{"compound": "reaction Ru(acac)2(CO)* → Ru(acac)2* + CO* on Ru(10-15)", "system": "acac: acetylacetonate", "method": "rev-vdW-DF2", "remark": "this method puts whole depositions too far uphill", "reaction energy (each species adsorbed separately) [eV]": -0.46}